First-principles data

We ran r2SCAN+U on Mn₂GaCrO₆ (P1) and found that its conduction-band effective mass at 21° from [11̄1̄] is 3.9 m_0, its conduction-band effective mass at 8° from [110] is 4.2 m_0 and its conduction-band effective mass at 15° from [011̄] is 5.9 m_0.
We ran r2SCAN on BiMg2ZrO6 (R3) and found that its effective mass of electrons in the (001) plane is 1.3 m_0 and its m_e*[001] is 1.4 m_0.
We ran r2SCAN+rVV10 on CaAl2(NH2)8 (Pc) and found that its conduction-band effective mass at 4° from [101] is 0.47 m_0, its conduction-band effective mass at 31° from the a axis is 0.48 m_0 and its electron effective mass along the b axis is 0.51 m_0.
When IrPTe (P2₁/c) is calculated with r2SCAN, the electron effective mass along the b axis is 0.56 m_0, the conduction-band effective mass at 5° from the a axis is 0.68 m_0 and the electron effective mass at 5° from c* is 0.98 m_0.
When CsMnScSe3 (Cmcm) is calculated with r2SCAN+rVV10, the m_e*[001] is 0.71 m_0 and the electron effective mass m_e* along the a direction is 1.5 m_0.
We ran r2SCAN+rVV10 on C₂H₆O₆P₂Pu (P2₁/c) and found that its m_e*[001] is 33 m_0.
We ran r2SCAN on LiAlOS (Pmc21) and found that its m_e*[001] is 0.40 m_0, its electron effective mass m_e* along the a direction is 0.41 m_0 and its electron effective mass along the b axis is 0.43 m_0.
When LaAtCl₂ (P2₁/m) is calculated with r2SCAN+rVV10, the conduction-band effective mass at 7° from [101] is 25 m_0, the electron effective mass along the b axis is 38 m_0 and the [101̄]-direction electron mass is 44 m_0.
When CaBi2S4 (R-3m) is calculated with r2SCAN+rVV10, the effective mass of electrons in the (001) plane is 0.22 m_0.
When Li2CaMoCl8 (P-1) is calculated with r2SCAN+U+rVV10, the m_e* at 5° from the (100) plane normal is 2.8 m_0 and the conduction-band effective mass at 4° to the b direction is 11 m_0.
When KTl2PO4 (Pmn21) is calculated with r2SCAN+rVV10, the electron effective mass m_e* along the a direction is 0.28 m_0, the electron effective mass along the b axis is 0.82 m_0 and the m_e*[001] is 1.1 m_0.
When Er₂Te₄SO₁₄ (P1̄) is calculated with r2SCAN, the conduction-band effective mass at 18° from [101] is 1.8 m_0, the conduction-band effective mass at 15° to the b direction is 2.2 m_0 and the m_e* at 20° from the (100) plane normal is 6.2 m_0.